When a magnesium vacancy neighboring nitrogen replacing oxygen in magnesium monoxide (MgO) is calculated with DFT-HSE06 (remark: N_O–v_Mg can rearrange into a lower defect), the total spin moment for q = +1 is 2 μB, the total spin moment for q = -1 is 2 μB, the total spin moment for q = -2 is 1 μB and the total spin moment for q = -3 is 0 μB.
We ran DFT-HSE06 on hydrogen at an interstitial site neighboring an arsenic vacancy in aluminium arsenide (AlAs) and found that its total spin moment for q = +2 is 0 μB, its total spin moment for q = 0 is 0 μB, its total spin moment for q = -1 is 1 μB and its total spin moment for q = -2 is 0 μB.
When an oxygen divacancy in quartz (silicon(IV) oxide) [#154] is calculated with DFT-HSE06 (remark: v_O–v_O(+2) may not be converged), the total spin moment for q = +2 is 0 μB.
We ran DFT-HSE06 on an oxygen vacancy neighboring lithium replacing beryllium in wurtzite beryllium monoxide [#186] (remark: some electrons of Li_Be–v_O(-4) may be the host's own; Li_Be–v_O(-4) has rearranged away from the named sites; Li_Be–v_O(-4) may not be converged) and found that its total spin moment for q = -4 is 1 μB.